Calculated properties

compound & symmetry & case & functional & result \\
\hline
La$_2$Mg$_3$Ag$_9$ & C222, #21 & - & r2SCAN & adsorption energy of H2O by r2SCAN -0.84 eV; adsorption energy of NH3 by r2SCAN -0.93 eV; adsorption energy of H2O less that of NH3 by r2SCAN 0.096 eV \\
Ni$_2$O(PO$_4$) & Pnma, #62 & (0 0 1) surface plane, slab: large & r2SCAN & adsorption energy of H2O by r2SCAN -1.31 eV; adsorption energy of NH3 by r2SCAN -1.59 eV; adsorption energy of H2O less that of NH3 by r2SCAN 0.277 eV \\
FeCoSi$_2$(1 0 0) slab & P2$_1$, #4 & - & r2SCAN & adsorption energy of H2O by r2SCAN -0.65 eV; adsorption energy of NH3 by r2SCAN -1.07 eV; adsorption energy of H2O less that of NH3 by r2SCAN 0.422 eV \\
Cu$_{15}$Te$_8$(0001) slab & P3m1, #156 & - & r2SCAN & adsorption energy of H2O by r2SCAN -0.25 eV; adsorption energy of NH3 by r2SCAN -0.53 eV; adsorption energy of H2O less that of NH3 by r2SCAN 0.282 eV \\
FeCo$_2$Si$_2$(0 0 1) slab & Pmma, #51 & - & r2SCAN & adsorption energy of H2O by r2SCAN -0.55 eV; adsorption energy of NH3 by r2SCAN -0.79 eV; adsorption energy of H2O less that of NH3 by r2SCAN 0.245 eV \\
Ni$_{15}$O$_{16}$(10$\bar{1}$4) slab & R$\bar{3}$m, #166 & - & r2SCAN & adsorption energy of H2O by r2SCAN -0.74 eV; adsorption energy of NH3 by r2SCAN -0.96 eV; adsorption energy of H2O less that of NH3 by r2SCAN 0.224 eV \\
Rb$_2$CuF$_5$(0 0 1) slab & Pnma, #62 & - & r2SCAN & adsorption energy of H2O by r2SCAN -0.52 eV \\
Nb$_4$W$_5$(1 1 0) slab & I4/mmm, #139 & - & r2SCAN & adsorption energy of H2O by r2SCAN -0.70 eV; adsorption energy of NH3 by r2SCAN -0.94 eV; adsorption energy of H2O less that of NH3 by r2SCAN 0.233 eV \\
WGe$_2$(0 0 1) slab & I4/mmm, #139 & slab: large & r2SCAN & adsorption energy of H2O by r2SCAN -0.25 eV; adsorption energy of NH3 by r2SCAN -0.63 eV; adsorption energy of H2O less that of NH3 by r2SCAN 0.379 eV \\
NiRu$_3$P$_2$(1 0 2) slab & Pmc2$_1$, #26 & - & r2SCAN & adsorption energy of H2O by r2SCAN -0.77 eV; adsorption energy of NH3 by r2SCAN -1.20 eV; adsorption energy of H2O less that of NH3 by r2SCAN 0.433 eV \\
Er$_5$Ru$_{19}$P$_{12}$(22$\bar{4}$1) slab & P$\bar{6}$2m, #189 & - & r2SCAN & adsorption energy of H2O by r2SCAN -1.00 eV; adsorption energy of NH3 by r2SCAN -1.15 eV; adsorption energy of H2O less that of NH3 by r2SCAN 0.151 eV \\
MgZn2S3 & Cmc21 & (010) surface & r2SCAN & adsorption energy of H2O by r2SCAN -1.29 eV \\
DyRhZn(2 1 0) slab & Pnma, #62 & - & r2SCAN & adsorption energy of H2O by r2SCAN -0.89 eV; adsorption energy of NH3 by r2SCAN -1.04 eV; adsorption energy of H2O less that of NH3 by r2SCAN 0.141 eV \\
BaCuSn$_2$(1 1 0) slab & Cmcm, #63 & - & r2SCAN & adsorption energy of H2O by r2SCAN -0.83 eV; adsorption energy of NH3 by r2SCAN -0.65 eV; adsorption energy of H2O less that of NH3 by r2SCAN -0.179 eV \\
Hf$_4$Ru$_5$In(0 0 1) slab & P4/mmm, #123 & - & r2SCAN & adsorption energy of H2O by r2SCAN -0.27 eV; adsorption energy of NH3 by r2SCAN -0.33 eV; adsorption energy of H2O less that of NH3 by r2SCAN 0.061 eV \\
Ce$_2$Co$_3$Ru(10$\bar{1}$1) slab & R$\bar{3}$m, #166 & - & r2SCAN & adsorption energy of H2O by r2SCAN -0.84 eV; adsorption energy of NH3 by r2SCAN -0.74 eV; adsorption energy of H2O less that of NH3 by r2SCAN -0.094 eV \\
BaAg & Pnma & - & r2SCAN & adsorption energy of H2O by r2SCAN -0.75 eV; adsorption energy of NH3 by r2SCAN -0.54 eV; adsorption energy of H2O less that of NH3 by r2SCAN -0.211 eV \\
Ba$_2$Ag$_2$Sn(1 0 0) slab & Immm, #71 & slab: large & r2SCAN & adsorption energy of H2O by r2SCAN -0.80 eV; adsorption energy of NH3 by r2SCAN -0.60 eV; adsorption energy of H2O less that of NH3 by r2SCAN -0.203 eV \\
Zr$_3$Cu$_4$Ge$_4$(1 2 1) slab & Immm, #71 & - & r2SCAN & adsorption energy of H2O by r2SCAN -0.98 eV; adsorption energy of NH3 by r2SCAN -1.29 eV; adsorption energy of H2O less that of NH3 by r2SCAN 0.311 eV \\
MgNiGe(1 0 1) slab & Pnma, #62 & - & r2SCAN & adsorption energy of H2O by r2SCAN -0.87 eV; adsorption energy of NH3 by r2SCAN -1.01 eV; adsorption energy of H2O less that of NH3 by r2SCAN 0.143 eV \\
hcp Ho(0001) slab & P6$_3$/mmc, #194 & - & r2SCAN & adsorption energy of H2O by r2SCAN -0.70 eV; adsorption energy of NH3 by r2SCAN -0.82 eV; adsorption energy of H2O less that of NH3 by r2SCAN 0.122 eV \\
YThIr$_2$(1 1 0) slab & Fm$\bar{3}$m, #225 & slab: large & r2SCAN & adsorption energy of H2O by r2SCAN -0.96 eV; adsorption energy of NH3 by r2SCAN -0.93 eV; adsorption energy of H2O less that of NH3 by r2SCAN -0.030 eV \\
D0a TiCu$_3$(0 2 1) slab & - & - & r2SCAN & adsorption energy of H2O by r2SCAN -1.14 eV; adsorption energy of NH3 by r2SCAN -1.44 eV; adsorption energy of H2O less that of NH3 by r2SCAN 0.301 eV \\
IrV$_3$O$_9$(1 1 0) slab & C2/c, #15 & - & r2SCAN & adsorption energy of H2O by r2SCAN -1.86 eV; adsorption energy of NH3 by r2SCAN -2.61 eV; adsorption energy of H2O less that of NH3 by r2SCAN 0.75 eV \\
YAgAl$_2$(0001) slab & R$\bar{3}$m, #166 & - & r2SCAN & adsorption energy of H2O by r2SCAN -1.02 eV; adsorption energy of NH3 by r2SCAN -1.25 eV; adsorption energy of H2O less that of NH3 by r2SCAN 0.227 eV \\
Mo$_6$Co$_7$ μ phase(0001) slab & - & - & r2SCAN & adsorption energy of H2O by r2SCAN -0.97 eV; adsorption energy of NH3 by r2SCAN -1.38 eV; adsorption energy of H2O less that of NH3 by r2SCAN 0.409 eV \\
Ruddlesden-Popper Ba2ZrO4 & I4/mmm & (001) surface & r2SCAN & adsorption energy of H2O by r2SCAN -0.98 eV \\
Fe$_2$Co$_3$Si(0 1 0) slab & Cmmm, #65 & - & r2SCAN & adsorption energy of H2O by r2SCAN -0.53 eV; adsorption energy of NH3 by r2SCAN -0.86 eV; adsorption energy of H2O less that of NH3 by r2SCAN 0.328 eV \\
Ni$_3$O$_4$(2 0 1) slab & Cmmm, #65 & - & r2SCAN & adsorption energy of H2O by r2SCAN -0.78 eV; adsorption energy of NH3 by r2SCAN -1.02 eV; adsorption energy of H2O less that of NH3 by r2SCAN 0.238 eV \\
Sc2Ru5AlSi2 & P4/mbm & (110) surface & r2SCAN & adsorption energy of H2O by r2SCAN -1.05 eV; adsorption energy of NH3 by r2SCAN -1.17 eV; adsorption energy of H2O less that of NH3 by r2SCAN 0.118 eV \\
Sc$_4$Ni$_3$Ru(1 0 4) slab & P4/mmm, #123 & - & r2SCAN & adsorption energy of H2O by r2SCAN -0.90 eV; adsorption energy of NH3 by r2SCAN -0.97 eV; adsorption energy of H2O less that of NH3 by r2SCAN 0.074 eV \\
NbRhGe(2 1 0) slab & Pnma, #62 & - & r2SCAN & adsorption energy of H2O by r2SCAN -1.00 eV; adsorption energy of NH3 by r2SCAN -1.33 eV; adsorption energy of H2O less that of NH3 by r2SCAN 0.334 eV \\